- single CH$_{4}$ molecule interacting with a perfect freestanding hexagonal SiO$_{2}$ bilayer, in its energy well inside the pore: r2SCAN+rVV10 pore widening as mean in-plane displacement of the nearest O atoms away from the guest 0.07 angstrom